Calculated properties

| compound | symmetry | system | method | remark | result |
|---|---|---|---|---|---|
| CoNiAs | F-43m | (110) facet, 7.6 Å film | HSE03 | - | near-Fermi-level density of states (DOS, window half-width ≈ 0.2 eV) 0.594 states/eV per atom |
| Co5Ni2 | C2/m | - | PBEsol | - | volume per atom 10 Å³/atom |
| RuRh3 | Pm-3m | (111) facet, 8.7 Å film | HSE06 | - | work function φ 5.0 eV |
| Ti3Ga2N | P4_132 | (001) facet, 6.8 Å film | PBEsol | - | surface energy 2.3 J/m2 |
| BaPtZn | P-6m2 | (11-20) facet, 8.8 Å film | r2SCAN+SOC | - | surface energy 0.7 J/m2 |
| Hf2TaIr | P4/mmm | Ir-site Pt, 1 in 8 | MS-B86bl | doubtful: it includes the strain energy of another functional's geometry | substitution energy -0.4 eV |
| Li9MgCo2O3 | P-3m1 | - | PBEsol | - | E_f -0.6 eV atom⁻¹ |
| NbMoSe3Te | Imm2 | - | r2SCAN+D3(BJ) | - | volume per atom 23 Å³/atom |
| Ca2Y2Au3 | R-3m | (0001) surface, 16.3 Å film | LDA | - | near-Fermi-level density of states (DOS, window half-width ≈ 0.2 eV) 0.780 states/eV per atom |
| NiSeS5F2 | P1 | - | rev-vdW-DF2 | - | E_f -0.6 eV atom⁻¹ |
| Ag2GeSSe2 | Cmc2_1 | (100) facet, 12.1 Å film | PET-OMat-S (machine-learned potential) | - | surface energy 0.1 J/m2 |
| Sr3MgIn | Cmcm | (001) facet, 5.8 Å film | PBEsol | - | work function φ 2.6 eV |